rSCAN gives LaYAl2O6 in I-42m a computed E_gap of 4.21 eV.